Calculated properties

compound  space group  system  method  remark  result  measured
monoclinic IrCuS₂ (100) surface  No. 12  d_slab = 5.8 Å  hybrid DFT (HSE06)  doubtful: the cells may differ in a second way, such as a distortion that only some of them made, so their differences needn't come from the stated change  calculated band gap 1.66 eV  -
In4GaAl2As7  P1  neutral Al-on-As antisite (site 7 of 7), 28-atom cell  DFT (LDA)  -  calculated HOMO-LUMO energy gap ΔE_HL 0.000 eV  -
Ti4C3N  Pm-3m  O substituting for N, 1 in 4  MACE-MPA-0 (machine-learned potential)  -  ΔE_sub -2.05 eV  -
cubic Sn₇Co₃  No. 229  neutral Co-site vacancy, 40-atom supercell  DFT (r2SCAN)  -  electronic density of states near the Fermi level (within about 0.4 eV) 0.467 states/eV per atom  -
orthorhombic silver selenide (Ag₂Se)  No. 62  (100) facet, d_slab = 10.5 Å  HISS  doubtful: the cells may differ in a second way, such as a distortion that only some of them made, so their differences needn't come from the stated change  valence band maximum below the vacuum level 6.16 eV  -
O3-NaTiS2  R-3m  -  HISS  -  calculated band gap 0.00 eV  -
rhombohedral ordered TiPtGe₀.₆Si₀.₄  No. 160  -  r²SCANh  -  calculated maximum gap around the Fermi energy 1.653 eV; calculated HOMO-LUMO energy gap ΔE_HL 1.653 eV  -
rhombohedral Pd₆Y₂B (101̄1) surface  No. 166  d_slab = 9.7 Å  DFT (PBEsol)  -  γ_surf 1.38 J/m2  -
cubic triiron aluminide (Fe₃Al)  No. 225  -  hybrid DFT (HSE06)  -  electronic density of states near the Fermi level (within about 0.4 eV) 0.477 states/eV per atom; spin polarisation of the electronic states near the Fermi level -52.07 %; largest single-site spin moment (m_max) 3.180 Bohr magnetons  ordered moment 2.2 μB (for Fe, Fe_I site with eight Fe neighbours, ordered compound)
cubic Al₂Y₆N (111) surface  No. 225  d_slab = 21.9 Å  hybrid DFT (HSE06)  -  work function Φ 3.55 eV  -
tetragonal AuKTe₂  No. 127  Sb incorporated on the Te sublattice, on 1 of 16 sublattice sites  DFT (r2SCAN)  -  calculated maximum gap around the Fermi energy 0.450 eV; calculated HOMO-LUMO energy gap ΔE_HL 0.450 eV  -
trigonal Fe₅Si (112̄0) surface  No. 164  d_slab = 3.9 Å  DFT (PBEsol)  -  avg. NN distance r_NN 2.357 angstrom; slab thickness between the outermost nuclei 1.959 angstrom; minimum distance between any two atoms 2.345 angstrom  -
trigonal AlIn₅P₂As₄  No. 156  -  hybrid DFT (HSE06)  -  calculated maximum gap around the Fermi energy 0.871 eV; calculated HOMO-LUMO energy gap ΔE_HL 0.871 eV  -
orthorhombic MoZrO₄ (100) surface  No. 65  d_slab = 13.4 Å  DFT (r2SCAN)  -  electronic density of states near the Fermi level (within about 0.2 eV) 0.284 states/eV per atom; spin polarisation of the electronic states near the Fermi level 100 %; largest single-site spin moment (m_max) 1.322 Bohr magnetons  -
monoclinic TiSnO₃ (010) surface  No. 11  d_slab = 7.5 Å  hybrid DFT (HSE06)  -  γ_surf 0.37 J/m2  -
CsRbAg2HfSe4  P2  neutral Cs vacancy, 36-atom cell, from the pure elements  DFT (LDA)  doubtful: it includes the strain energy of another functional's geometry  energy of formation 3.33 eV  -